First-principles data

According to PBEsol, Hf4Sc (#87) has a N(E) within ~0.4 eV of E_F of 1.394 states/eV per atom, a G_H of 43.33 GPa, a VRH-averaged elastic modulus E of 112.9 GPa, a C11 of 144.4 GPa, a C12 of 64.72 GPa and a C13 of 77.85 GPa.
At the AM05 level, ZnPdMgBa (#8) shows a N(E) within ~0.4 eV of E_F of 0.556 states/eV per atom.
At the PBEsol level, Sn2Zn4AuCuLa2 (#38) shows a N(E) within ~0.4 eV of E_F of 0.416 states/eV per atom, a G_H of 33.22 GPa, a VRH-averaged elastic modulus E of 87.79 GPa, a highest Γ-point phonon frequency of the simulation cell of 239.7 cm^-1, a VRH Poisson's ratio of 0.322 and a polycrystalline longitudinal sound velocity of 3.893 km s⁻¹.
According to HSE06, TaMo3Ru4Au4 (Imm2) has a N(E) within ~0.4 eV of E_F of 0.459 states/eV per atom.